Computed values

formula & case & theory & remark & transition level above valence band (+3/+2) [eV] & transition level below conduction band (+3/+2) [eV] & transition level above valence band (+2/+1) [eV] & transition level below conduction band (+2/+1) [eV] & transition level above valence band (+1/0) [eV] & transition level below conduction band (+1/0) [eV] \\
\hline
tetragonal DyNbO$_{4}$ & N incorporated on the O sublattice (N$_{\mathrm{O}}$) & r²SCAN with HSE06 band edges & further charges may be stable; 4f levels left out & 1.65 & 3.81 & 1.79 & 3.67 & 1.87 & 3.59 \\